Within r2SCAN+D4, BiS2 in P-3m1 (remark: doubtful: it relaxed to a cell whose proportions differ from the given one's by over 8%) is found to have a density of states within about 0.2 eV of the Fermi energy of 0.798 states/eV per atom, a Fermi velocity averaged over the Fermi surface of 3.839 10⁵ m/s and a relative energy E_rel (reference: C2/m structure) of 278.8 meV atom⁻¹.

Within DFT (PBE), HfZrCN in R3m is found to have a density of states within about 0.2 eV of the Fermi energy of 0.234 states/eV per atom and a Fermi velocity averaged over the Fermi surface of 8.676 10⁵ m/s.

Within TPSS, Au3Ag2In2Sn2 in Imm2 (biaxially strained by -0.75% in the (100) plane) is found to have a density of states within about 0.2 eV of the Fermi energy of 0.354 states/eV per atom.

cubic Laves phase LuAl2 in Fd-3m (biaxially strained by +1.5% in the (001) plane) was studied in DFT (PBE), where its density of states within about 0.2 eV of the Fermi energy equals 0.593 states/eV per atom, its elastic strain energy equals 5.226 meV atom⁻¹ and its average in-plane stress (σxx + σyy)/2 (tensile > 0) equals 2.779 GPa.

Within DFT (PBEsol), BaZrAl8 in C2/m (uniaxial strain ∥ [010]: +3.6%) is found to have a density of states within about 0.2 eV of the Fermi energy of 0.392 states/eV per atom and a uniaxial stress (tension positive) of 1.985 GPa.

ordered VS0.5SeTe0.5 in P3m1 was studied in r2SCAN meta-GGA, where its density of states within about 0.2 eV of the Fermi energy equals 0.281 states/eV per atom, its spin polarization near the Fermi level equals -52.47 % and its largest local magnetic moment (spin contribution) equals 0.998 μB.

CdCrSe2 in R3m (-1% uniaxial strain along [11-20]) was studied in DFT (PBE), where its density of states within about 0.2 eV of the Fermi energy equals 0.501 states/eV per atom, its Fermi velocity averaged over the Fermi surface equals 3.075 10⁵ m/s, its spin polarization near the Fermi level equals 100 % and its largest local magnetic moment (spin contribution) equals 3.962 μB.

Within DFT (PBEsol), L11 PtCu in R-3m is found to have a density of states within about 0.2 eV of the Fermi energy of 0.423 states/eV per atom and a Fermi velocity averaged over the Fermi surface of 7.412 10⁵ m/s.

Within DFT-LDA, V2ZrSnH2 in Pmm2 is found to have a density of states within about 0.2 eV of the Fermi energy of 0.582 states/eV per atom.

CdSiSbCl in P3m1 was studied in DFT-LDA, where its density of states within about 0.2 eV of the Fermi energy equals 0.520 states/eV per atom.

Hf2PtZn in P4mm was studied in DFT (PBE), where its density of states within about 0.2 eV of the Fermi energy equals 0.593 states/eV per atom and its Fermi velocity averaged over the Fermi surface equals 3.942 10⁵ m/s.

Within PBE+D3(BJ), TaTiS4 in P-6m2 is found to have a density of states within about 0.2 eV of the Fermi energy of 0.503 states/eV per atom.